Crystal	Space group	System	Theory	Remark	Result
cubic Ge₃Te₂O₁₂	P2₁3, No. 198	(110) slab	r²SCAN	-	surface formation energy 1.11 J m⁻²
orthorhombic Cs₅BaPd₉Se₁₂	Fmm2, No. 42	(001) slab	RPBE	on the second side of (001), next to Cs and Se	RPBE energy of O₂ fragments coadsorbed on neighboring sites -0.53 eV